CsNa2SbSe4 in I-42m, P atom occupying a Se lattice site, on 1 of 16 sublattice sites | PBEsol+D3(BJ) | net spin moment of the cell: 1 μB | largest spin moment on one atom: 0.719 μB